Calculated properties

Task: estimate the optB88-vdW result for a neutral Ga vacancy in trigonal Sr₆RhGa₂ [P31m, #157] (27-atom cell, from the pure elements) (remark: doubtful: it includes the strain energy of another functional's geometry).
Answer: formation energy 1.29 eV

Task: estimate the BEEF-vdW result for a neutral O vacancy (site 2 of 3) in orthorhombic CaMg₃O₄ [Pmmm, #47] (32-atom cell, from the pure elements).
Answer: formation energy 6.70 eV

Task: estimate the SOGGA result for a neutral Ti-on-Zr antisite in Zr2Ti3C5 [R-3m] (40-atom cell, from the pure elements) (remark: doubtful: it includes the strain energy of another functional's geometry).
Answer: formation energy 0.31 eV

Task: estimate the MACE-MPA-0 (machine-learned potential) result for a neutral Al-on-Ag antisite in AgCu4Al3 [Pmma] (32-atom cell, from the pure elements).
Answer: formation energy -0.32 eV

Q: What does r2SCAN+rVV10 give for a neutral Zn vacancy in orthorhombic Sr₂ZnO₃ [Immm, #71] (30-atom cell, from the pure elements) (remark: doubtful: it includes the strain energy of another functional's geometry)?
A: The formation energy is 3.76 eV.

Task: estimate the DFT-PBEsol result for a neutral Zr vacancy in orthorhombic ScAgZrSe₄ [Imma, #74] (28-atom cell, from the pure elements).
Answer: formation energy 6.62 eV

Q: What does DFT-PBEsol give for a neutral Sr vacancy (site 2 of 2) in orthorhombic Sr₄HfCoO₈ [Cmmm, #65] (28-atom cell, from the pure elements)?
A: The formation energy is 7.60 eV.

Q: What does DFT-r2SCAN give for a neutral Zn-on-Fe antisite in tetragonal Y₄FeZn₃ [P4/mmm, #123] (32-atom cell, from the pure elements) (remark: doubtful: the run may have ended in a false, metastable or unconverged electronic or spin state)?
A: The formation energy is -1.64 eV.

Task: estimate the DFT-r2SCAN result for a neutral Pd vacancy (site 3 of 5) in tetragonal MgPd₁₄In [P4/mmm, #123] (32-atom cell, from the pure elements) (remark: doubtful).
Answer: formation energy 1.44 eV

Task: estimate the r2SCAN+rVV10 result for a neutral S-on-V antisite (14-fold site) in V2S [P4/nmm] (24-atom cell, V-rich) (remark: doubtful: it includes the strain energy of another functional's geometry).
Answer: formation energy 2.96 eV

Q: What does DFT-PBEsol give for the neutral Si self-interstitial in orthorhombic MgRuSi₄ [Fmmm, #69] (24-atom cell, from the pure elements) (remark: doubtful: the cell, or its vacuum, may be too small for this result)?
A: The formation energy is 1.92 eV.

Task: estimate the DFT-PBEsol result for a neutral Si-on-P antisite in monoclinic La₆SiP₂S₃ [C2/m, #12] (36-atom cell, from the pure elements) (remark: doubtful: it relaxed to a cell whose proportions differ from the given one's by over 8%).
Answer: formation energy 2.19 eV